First-principles data

Calculations on Ta at the Ti position (TaTi) in titanium monosilicide [Pnma] with r2SCAN yield a Ta Bader charge of 0.88 e, a local magnetic moment on Ta of 0 μ_B, a V_rel of 0.4 Å^3, a shortest Ta-Si interatomic distance of 2.58 angstrom and a shortest Ta-Ti interatomic distance of 3.17 angstrom.
Calculations on decohesion at a (111) layer of tantalum atoms substituting for iridium in iridium [Fm-3m] (tantalum sheet concentration 3.91/nm², equivalent to 1 in every 4 primitive planar cells, neutral supercell, to be split at an interlayer distance of 2.22 Å, Ta in the still intact crystal) with r2SCAN yield a Ta Bader charge of 1.74 e, a shortest Ta-Ir interatomic distance of 2.718 angstrom and a sheet-normal dilatation of 0.08 angstrom.